Computed values

Within r2SCAN, Hg2GeSiP4 (space group I-4) is found to have a root-mean-square displacement of Hg along one axis at 298 K of 0.127 Å, a root-mean-square displacement of Ge along one axis at 298 K of 0.085 Å, a root-mean-square displacement of Si along one axis at 298 K of 0.084 Å and a root-mean-square displacement of P along one axis at 298 K of 0.091 Å.